Calculated properties

compound & method & remark & κ_min (Cahill-Pohl, 300 K) [W m-1 K-1] & Cahill–Pohl κ_min in the high-temperature limit [W m-1 K-1] & P-wave velocity VP [km/s] & transverse acoustic velocity [km/s] \\
\hline
amorphous ITO (In:Sn = 66:34) & r²SCAN+rVV10 & a learned potential made the glass & 0.88 & 0.98 & 4.92 & 2.44 \\
amorphous calcium boron aluminum oxide (B/(Ca+B+Al) = 0.35, Al/(Ca+B+Al) = 0.29) & r²SCAN+rVV10 & a learned potential made the glass & 1.1 & 1.2 & 5.75 & 3.12 \\
amorphous Zr58Hf27La15 oxide & r²SCAN+rVV10 & a learned potential made the glass & 0.95 & 1.1 & 5.23 & 2.69 \\
amorphous Ge-S-Te (35 at.% S and 30 at.% Te, balance Ge) & r²SCAN+rVV10 & a learned potential made the glass; its conductivities tend to be high & 0.30 & 0.31 & 2.51 & 1.40 \\
amorphous tin germanium tungsten aluminum oxide (Ge/(Sn+Ge+W+Al) = 0.28, W/(Sn+Ge+W+Al) = 0.17, Al/(Sn+Ge+W+Al) = 0.05) & r²SCAN+rVV10 & a learned potential made the glass & 0.83 & 0.91 & 4.40 & 2.43 \\
amorphous tin indium zinc gallium oxide (In/(Sn+In+Zn+Ga) = 0.28, Zn/(Sn+In+Zn+Ga) = 0.25, Ga/(Sn+In+Zn+Ga) = 0.18) & r²SCAN+rVV10 & a learned potential made the glass & 0.95 & 1.1 & 5.15 & 2.63 \\
amorphous tantalum hafnium aluminum oxide (Hf/(Ta+Hf+Al) = 0.29, Al/(Ta+Hf+Al) = 0.14) & r²SCAN+rVV10 & a learned potential made the glass & 0.83 & 0.90 & 4.26 & 2.35 \\
amorphous indium zinc gallium tin oxide (Zn/(In+Zn+Ga+Sn) = 0.4, Ga/(In+Zn+Ga+Sn) = 0.1, Sn/(In+Zn+Ga+Sn) = 0.1) & r²SCAN+rVV10 & a learned potential made the glass & 0.94 & 1.1 & 5.14 & 2.57 \\